HSE run on AgInZr2 in I4/mmm, point defect Ga_In, 1/8 substitution finished: substitution energy E_sub = -0.35 eV
r²SCAN run on Ba2LaO6Ta in R-3, point defect Sr_La, 1/4 substitution finished: substitution energy E_sub = 3.95 eV